DFT results

We ran r2SCAN on a Ga atom (neighbours O at 1.80, 1.84, 1.86 and 1.88 Å; nearest metal Zn at 3.15 Å; 2.41 Å from the defect) at interstitial H (charge +1; as a hydroxyl; nearest metals Ga at 2.4 Å, In at 2.6 Å, Zn at 3.2 Å, Zn at 3.4 Å and Ga at 3.8 Å) in low-density amorphous structure of InGaZnO4 at 5.24 grams per cubic centimetre (remark: not checked against measurements; a learned potential made the glass; the structure isn't a minimum in HSE06; without the cell's charged background, about 0.2 eV higher per unit of positive charge; with the core hole its sign may differ) and found that its Ga 1s binding energy shift in the initial-state approximation, relative to the Ga mean in the pristine film is 0.25 eV and its initial-state ΔBE(Ga 1s) vs. the same atom without the defect is 0.39 eV.